First-principles data

Calculations on Pt on Ti's site in rutile TiO2 in P42/mnm (net spin 1 μB at charge +1 and 0 μB at charge 0) with r2SCAN + one-dimensional multiphonon theory with HSE06 coupling (remark: depends on the cell's size; other routes probably dominate; such values missed their lab check badly, and real capture can be far faster) yield a σ_n (direct multiphonon, 300 K, q = +1) of 8.2e-23 cm².

With optB88-vdW//rev-vdW-DF2, we obtain for Rh(CH2CHCH2)(CO)* → Rh(CO)* + CH2CHCH2* over RhAl(110) terminated by Al and Rh, AlCl precoverage 4.9 nm⁻² (supercell area of 1.01 nm²) (remark: the same calculation in rev-vdW-DF2 missed its lab check on clean surfaces' barriers; an adsorbed state may be short-lived) a forward barrier E_a,fwd, referenced to the adsorbed reactant of 0.49 eV.